Computed values

Formula  Space group  System  Functional  Remark  Surface energy γ [J/m^2]
(110)-oriented monoclinic MnLiF₄ surface  P2₁/c  film 8.5 angstroms in thickness  LDA+U  doubtful: it includes the strain energy of another functional's geometry  0.98
(100)-oriented triclinic SrCl₄ surface  P-1  film 5.1 angstroms in thickness  PBEsol  -  0.14
(100)-oriented tetragonal Ni₂SrSi₂N surface  I4/mmm  film 7.6 angstroms in thickness  PBEsol  -  1.55
(010)-oriented orthorhombic IrNb₈ surface  Fmmm  film 9.7 angstroms in thickness  HSE06  doubtful: it includes the strain energy of another functional's geometry  2.86
(11-20)-oriented trigonal BiHgRbBr₆ surface  P312  film 11.0 angstroms in thickness  LDA  doubtful: it includes the strain energy of another functional's geometry  0.26
(10-10)-oriented C14 Laves phase Re₂Lu surface  -  film 13.8 angstroms in thickness  r²SCAN  -  2.49
(010)-oriented monoclinic ZnCd₂PbSe₄ surface  Cm  film 6.4 angstroms in thickness  r2SCAN+SOC  doubtful: it includes the strain energy of another functional's geometry  0.23
(001)-oriented monoclinic FeAsO₄ surface  -  film 11.0 angstroms in thickness  r2SCAN+rVV10  not the ground state; doubtful: it includes the strain energy of another functional's geometry  1.55
Zr2Pd3NiAl2  P3m1  (11-20) surface, 10.5 Å film  SOGGA  doubtful: it includes the strain energy of another functional's geometry  2.05
(100)-oriented stannite-type InZn₂CuS₄ surface  -  film 5.4 angstroms in thickness  PBEsol  -  1.30
(010)-oriented monoclinic HgCd₂Se₂Te surface  Cm  film 11.0 angstroms in thickness  SG4  doubtful: it includes the strain energy of another functional's geometry  0.22
(311)-oriented L12 Pt₃Ti surface  Pm-3m  film 5.9 angstroms in thickness  MEAM (force field)  -  2.71